First-principles data

formula; space group; system; functional; remark; result
wurtzite zinc oxide; P6₃mc; Zn vacancy defect paired with N substituting for O (VZn–NO), μ_tot(q = -1) = 2 μB, μ_tot(q = -2) = 1 μB; r2SCAN; "one charge is never the lowest (negative U); such values missed their lab check"; "relaxation energy (charge -1, from the geometry of charge -2) 0.32 eV; Huang Rhys factor (charge -1, from the geometry of charge -2) 8.2; effective phonon energy (charge -1, along the -1/-2 configuration coordinate) 21 meV; relaxation energy (charge -2, from the geometry of charge -1) 0.39 eV; Huang Rhys factor (charge -2, from the geometry of charge -1) 9.7; effective phonon energy (charge -2, along the -1/-2 configuration coordinate) 27 meV"
cubic gallium arsenide; -; As vacancy defect paired with Sn substituting for Ga (VAs–SnGa), μ_tot(q = 0) = 0 μB, μ_tot(q = -1) = 1 μB; HSE06; "the same atoms are lower as another defect; such values missed their lab check"; "relaxation energy (charge 0, from the geometry of charge -1) 0.30 eV; Huang Rhys factor (charge 0, from the geometry of charge -1) 27; effective phonon energy (charge 0, along the 0/-1 configuration coordinate) 11 meV; relaxation energy (charge -1, from the geometry of charge 0) 0.47 eV; Huang Rhys factor (charge -1, from the geometry of charge 0) 38; effective phonon energy (charge -1, along the 0/-1 configuration coordinate) 12 meV"
HZO; Pc; O vacancy defect paired with Ga substituting for Hf (VO–GaHf), at an O site coordinated by 2 Hf and 1 Zr (mean distance 2.11 Å), magnetic moment 1 μB in charge state 0 and 0 μB in charge state -1; HISS; "one charge is never the lowest (negative U); such values missed their lab check"; "relaxation energy (charge 0, from the geometry of charge -1) 1.86 eV; relaxation energy (charge -1, from the geometry of charge 0) 1.70 eV"
periclase (magnesium oxide); -; C substituting for O (CO), μ_tot(q = -1) = 1 μB, μ_tot(q = -2) = 0 μB; HSE06; such values missed their lab check; "relaxation energy (charge -1, from the geometry of charge -2) 1.15 eV; Huang Rhys factor (charge -1, from the geometry of charge -2) 16; effective phonon energy (charge -1, along the -1/-2 configuration coordinate) 64 meV; relaxation energy (charge -2, from the geometry of charge -1) 1.14 eV; Huang Rhys factor (charge -2, from the geometry of charge -1) 16; effective phonon energy (charge -2, along the -1/-2 configuration coordinate) 65 meV"
hexagonal lanthanum oxide; -; O self-interstitial (Oᵢ), spin magnetic moments of 0 and 1 μB in charge states 0 and -1, respectively, metastable in charge state 0; r2SCAN; "one charge is never the lowest (negative U); from an extrapolated curve; such values missed their lab check"; "relaxation energy (charge 0, from the geometry of charge -1) 1.97 eV; relaxation energy (charge -1, from the geometry of charge 0) 3.85 eV"
alpha-quartz silica; P3₂21; Sn substituting for Si paired with Ge substituting for Si (SnSi–GeSi), μ_tot(q = -1) = 1 μB, μ_tot(q = -2) = 0 μB; HISS; "the same atoms are lower as another defect; such values missed their lab check"; "relaxation energy (charge -1, from the geometry of charge -2) 1.61 eV; Huang Rhys factor (charge -1, from the geometry of charge -2) 49; effective phonon energy (charge -1, along the -1/-2 configuration coordinate) 27 meV; relaxation energy (charge -2, from the geometry of charge -1) 1.61 eV; Huang Rhys factor (charge -2, from the geometry of charge -1) 49; effective phonon energy (charge -2, along the -1/-2 configuration coordinate) 27 meV"
m-zirconia; -; Ni substituting for Zr (NiZr), μ_tot(q = -2) = 2 μB, μ_tot(q = -3) = 1 μB; HISS; such values missed their lab check; relaxation energy (charge -2, from the geometry of charge -3) 1.53 eV
beta-silicon nitride; -; H interstitial paired with a N vacancy defect (Hᵢ–Vac_N), N site in a shell of 3 Si, mean radius 1.73 Å, charge states +2 and +1 with net moments of 0 μB and 1 μB respectively; r2SCAN; "one charge is never the lowest (negative U); such values missed their lab check"; "relaxation energy (charge +2, from the geometry of charge +1) 1.47 eV; Huang Rhys factor (charge +2, from the geometry of charge +1) 43; effective phonon energy (charge +2, along the +2/+1 configuration coordinate) 31 meV; relaxation energy (charge +1, from the geometry of charge +2) 1.18 eV; Huang Rhys factor (charge +1, from the geometry of charge +2) 29; effective phonon energy (charge +1, along the +2/+1 configuration coordinate) 36 meV"
CuAu-I ordered InGaAs2; P-4m2; Pd on Ga's site, net spin 1 μB at charge 0 and 0 μB at charge -1; HSE06; such values missed their lab check; "relaxation energy (charge 0, from the geometry of charge -1) 0.15 eV; Huang Rhys factor (charge 0, from the geometry of charge -1) 16; effective phonon energy (charge 0, along the 0/-1 configuration coordinate) 9 meV; relaxation energy (charge -1, from the geometry of charge 0) 0.12 eV; Huang Rhys factor (charge -1, from the geometry of charge 0) 14; effective phonon energy (charge -1, along the 0/-1 configuration coordinate) 8 meV"
4H-silicon carbide; P6₃mc; Ru interstitial (Ruᵢ), μ_tot(q = -1) = 1 μB, μ_tot(q = -2) = 0 μB; DD-r²SCAN; such values missed their lab check; "relaxation energy (charge -1, from the geometry of charge -2) 0.53 eV; Huang Rhys factor (charge -1, from the geometry of charge -2) 17; effective phonon energy (charge -1, along the -1/-2 configuration coordinate) 27 meV; relaxation energy (charge -2, from the geometry of charge -1) 0.60 eV; Huang Rhys factor (charge -2, from the geometry of charge -1) 15; effective phonon energy (charge -2, along the -1/-2 configuration coordinate) 35 meV"
cubic calcium fluoride; -; La substituting for Ca (LaCa), spin magnetic moments of 1 and 0 μB in charge states 0 and -1, respectively, metastable in charge state 0; r2SCAN; such values missed their lab check; "relaxation energy (charge 0, from the geometry of charge -1) 1.20 eV; Huang Rhys factor (charge 0, from the geometry of charge -1) 28; effective phonon energy (charge 0, along the 0/-1 configuration coordinate) 35 meV; relaxation energy (charge -1, from the geometry of charge 0) 1.14 eV; Huang Rhys factor (charge -1, from the geometry of charge 0) 26; effective phonon energy (charge -1, along the 0/-1 configuration coordinate) 35 meV"
C; Fd-3m; Pd on C's site, net spin 3 μB at charge -1 and 2 μB at charge -2; r2SCAN; "one charge would lose its carrier to a band; such values missed their lab check"; "relaxation energy (charge -1, from the geometry of charge -2) 0.18 eV; Huang Rhys factor (charge -1, from the geometry of charge -2) 5.5; effective phonon energy (charge -1, along the -1/-2 configuration coordinate) 33 meV; relaxation energy (charge -2, from the geometry of charge -1) 0.12 eV; Huang Rhys factor (charge -2, from the geometry of charge -1) 3.7; effective phonon energy (charge -2, along the -1/-2 configuration coordinate) 31 meV"
bixbyite indium oxide; -; Tc substituting for In (TcIn), In site in a shell of 6 O, mean radius 2.19 Å, charge states +3 and +2 with net moments of 1 μB and 2 μB respectively; r2SCAN; such values missed their lab check; "relaxation energy (charge +3, from the geometry of charge +2) 0.76 eV; Huang Rhys factor (charge +3, from the geometry of charge +2) 18; effective phonon energy (charge +3, along the +3/+2 configuration coordinate) 35 meV; relaxation energy (charge +2, from the geometry of charge +3) 0.88 eV; Huang Rhys factor (charge +2, from the geometry of charge +3) 22; effective phonon energy (charge +2, along the +3/+2 configuration coordinate) 35 meV"
α-alumina; -; Al self-interstitial (Alᵢ), spin magnetic moments of 0 and 1 μB in charge states +1 and 0, respectively, metastable in charge state +1; HSE06; "a lower electronic state was found; from an extrapolated curve; such values missed their lab check"; "relaxation energy (charge 0, from the geometry of charge +1) 2.49 eV; Huang Rhys factor (charge 0, from the geometry of charge +1) 43"
c-silicon; -; Si self-interstitial paired with substitutional Bi (Siᵢ–Bi_Si), spin magnetic moments of 0 and 1 μB in charge states +1 and 0, respectively, metastable in charge state 0; HSE06; such values missed their lab check; "relaxation energy (charge +1, from the geometry of charge 0) 0.07 eV; Huang Rhys factor (charge +1, from the geometry of charge 0) 3.6; effective phonon energy (charge +1, along the +1/0 configuration coordinate) 19 meV; relaxation energy (charge 0, from the geometry of charge +1) 0.06 eV; Huang Rhys factor (charge 0, from the geometry of charge +1) 3.4; effective phonon energy (charge 0, along the +1/0 configuration coordinate) 19 meV"
2H-tungsten diselenide; -; W vacancy defect (VW), spin magnetic moments of 2 and 3 μB in charge states 0 and -1, respectively, metastable in charge state 0; HISS; "the spin is unsure; such values missed their lab check"; "relaxation energy (charge 0, from the geometry of charge -1) 0.09 eV; Huang Rhys factor (charge 0, from the geometry of charge -1) 8.1; effective phonon energy (charge 0, along the 0/-1 configuration coordinate) 11 meV; relaxation energy (charge -1, from the geometry of charge 0) 0.08 eV; Huang Rhys factor (charge -1, from the geometry of charge 0) 7.1; effective phonon energy (charge -1, along the 0/-1 configuration coordinate) 11 meV"